Calculated properties

LDA on r²SCAN+rVV10 geometries predicts that an antipolar Pbca Hf$_{0.5}$Zr$_{0.5}$O$_2$ (211) slab in vacuum (5 cation layers) (indexed on a 10.0 × 5.2 × 5.1 Å cell, Hf and Zr in alternate planes, with 4 H2O taken up on each face per 90 Å² cell) (remark: the same calculation in r2SCAN+rVV10 missed its lab check) has a surface energy per unit area (mean of both faces, relative to the crystal and free H2O at 0 K) of 0.23 J/m^2 and an average adsorption energy E$_{ads}$ per H$_2$O molecule, referenced to the clean slab (negative if favourable) of -1.769 eV. one-shot HSE06 on r²SCAN+rVV10 orbitals and geometries predicts that a free-standing (010) film of 6 cation layers cut from antipolar orthorhombic (Pbca) HfO2 (indexed on a 10.0 × 5.2 × 5.0 Å cell, with 2 H2O taken up on each face per 50 Å² cell) (remark: the same calculation in r2SCAN+rVV10 missed its lab check) has a surface energy per unit area (mean of both faces, relative to the crystal and free H2O at 0 K) of 0.42 J/m^2 and an average adsorption energy E$_{ads}$ per H$_2$O molecule, referenced to the clean slab (negative if favourable) of -2.102 eV. LDA on r²SCAN+rVV10 geometries predicts that a substrate-free ZrO$_2$ film with a thickness of 8 cation layers, cut parallel to the (101) plane of the polar Pca21 crystal (polar axis c, with 1 × (NH2⁻ added on the positive face and H⁺ added on the negative face) per 37 Å² cell) (remark: not checked against measurements) has a surface energy per unit area (mean of both faces, relative to the crystal and free NH3 at 0 K) of 1.45 J/m^2, an E$_{form}$ from bulk monoclinic P21/c and free molecular NH$_3$ at 0 K of 458.6 meV per cation, an energy of the parent bulk crystal relative to the bulk monoclinic (P21/c) phase of 40.1 meV per cation and an energy of reaction of the pristine film with NH$_3$, per charge pair formed on its faces (negative if exothermic) of -2.667 eV.